## two-layer WSSe stack with atomic planes Se, W, S, S, W, Se from bottom to top, in AbA AbA stacking, under +2% biaxial strain, stacking listed bottom to top, anions in uppercase
optB86b-vdW results
remark: not checked against measurements; sensitive to the choice of valence shells
total energy referenced to the AbA BcB-stacked structure: 77.72 meV per unit cell
d_int (distance between the layers' facing atomic planes): 3.635 angstrom

## AbA-CaC-stacked bilayer of Janus H-MoSTe (Te-Mo-S, bottom to top) on MoSe₂, stacking sequence read from the bottom up, capital letters denote anions, lattice-matched by strain
DFT (LDA) results
remark: not checked against measurements
total energy referenced to the AbA BcB-stacked structure: -10.56 meV per unit cell
d_int (distance between the layers' facing atomic planes): 3.222 angstrom
electrostatic potential difference (vacuum above minus vacuum below): -1204.4 mV
rigid-layer shear mode frequency: 20.4 cm⁻¹
wavenumber of the rigid-layer breathing mode: 29.4 cm⁻¹